formula & symmetry & case & measured & method & remark & result \\
\hline
Li2CaHfF8 & I-4 & Zn substituting for Li (site 2 of 2), 1 in 4 & - & HSE06 & - & theoretical maximum bandgap in the neighbourhood of the Fermi energy 5.706 eV; theoretical HOMO-LUMO energy gap ΔEHL 1.454 eV; total spin magnetic moment of the cell 1 μB; max. atomic spin moment ms 0.291 μB \\
RhNi3Si2 & Pmc2_1 & - & - & HSE06 & - & DOS within ~0.4 eV of EF 0.195 states/eV per atom \\
SrPdNiSb2(100) slab & P4/nmm & 9.0 Å thick film & - & LDA & - & work function Φ 3.84 eV \\
CuNb2O6 & - & (100)-oriented film, with a thickness of about 11 Å, orientation given in the ordered crystal's own axes & - & N12 & not the ground state & max. atomic spin moment ms 0.553 μB \\
Pt2PdSi4 & R-3m & (10-11) surface, 9.9 Å film & - & r2SCAN & - & DOS within ~0.2 eV of EF 0.419 states/eV per atom \\
La2Se3 & R-3c & P replacing Se (P(Se)), 16.7% P doping & undoped La2Se3 (I-43d): band gap = 2.3 eV & HSE06 & - & theoretical maximum bandgap in the neighbourhood of the Fermi energy 1.284 eV; theoretical HOMO-LUMO energy gap ΔEHL 1.197 eV; total spin magnetic moment of the cell 1 μB; max. atomic spin moment ms 0.325 μB \\
Cs4Sb2O5 & Cm & neutral O vacancy (3-fold site), 44-atom cell, from the pure elements & - & PBEsol & - & formation energy E_f 3.27 eV \\
Sc2In2Al3N7 & R-3m & Si substituting for Al (site 1 of 2), 11.1% Si & - & HSE06 & - & theoretical maximum bandgap in the neighbourhood of the Fermi energy 2.227 eV; theoretical HOMO-LUMO energy gap ΔEHL 0.000 eV \\
Ru2NiCu5(11-20) slab & P3m1 & 5.1 Å thick film & - & r2SCAN & - & DOS within ~0.2 eV of EF 0.893 states/eV per atom \\
Ca2LaBiO6(11-20) slab & R-3 & 9.0 Å thick film & - & HISS+SOC & - & theoretical Eg 3.73 eV \\
AgC4N3 & Ima2 & Pb substituting for Ag, 1 in 4 & - & LC-ωPBE & - & theoretical HOMO-LUMO energy gap ΔEHL 6.056 eV; total spin magnetic moment of the cell 1 μB; max. atomic spin moment ms 0.233 μB \\
HfZr3 & Pmm2 & - & - & HISS & - & DOS within ~0.4 eV of EF 0.597 states/eV per atom \\
Zr3Ta5C8 & C2/m & neutral Ta antisite on the Zr site (Ta(Zr)) (site 2 of 2), 48 atoms per supercell & - & rev-vdW-DF2 & - & DOS within ~0.4 eV of EF 0.284 states/eV per atom \\
NiCu5Al6 & Cmmm & neutral Cu vacancy (V(Cu)) (site 2 of 3), vs. pure elements, 36 atoms/cell & - & r2SCAN & - & formation energy E_f 0.07 eV \\
AlIn3O6 & Imm2 & - & - & HSEsol & - & theoretical Eg 2.50 eV \\
Ta2Pd9Ni & P4/mmm & neutral Ni antisite on the Ta site (Ni(Ta)), 48 atoms per supercell & - & r2SCAN & - & electron spin polarization in an energy window around EF -34.79 %; max. atomic spin moment ms 1.335 μB \\